DFT results

## shcherbinaite (V2O5)
r2SCAN+U+rVV10 results
formation energy: -2.3 eV per atom
measured: formation enthalpy = -373 kcal/mol (298 K)

## Nb5Ga3Al18 (space group Cmmm)
r²SCAN results
formation energy: -0.3 eV per atom

## HgSc2B3 (space group R-3m, rhombohedral)
r²SCAN results
formation energy: -0.7 eV per atom

## Co2O3 (space group C2/c, monoclinic)
r2SCAN+U+rVV10 results
formation energy: -0.9 eV per atom

## ZnMg2SeS2 (space group Cmc21, orthorhombic)
HSE results
formation energy: -1.3 eV per atom

## LaNaSiO4 (space group P21/c, monoclinic), spin-restricted
r²SCAN results
formation energy: -3.2 eV per atom

## GeSeS (space group I212121, orthorhombic)
r2SCAN+rVV10 results
formation energy: -0.3 eV per atom

## SnSi9 (space group Cc, monoclinic)
r²SCAN results
formation energy: 0.0 eV per atom